Calculated properties

migration of the complex of substitutional Mg and a vacancy on Ni sites along the Σ3 (112) symmetric tilt grain boundary about [1-10] in CsCl-structured NiAl
functional: DFT-PBEsol
remark: not checked against measurements; may depend on the cell's width
energy change on moving the defect from bulk NiAl to the boundary (negative if energetically favourable): -0.63 eV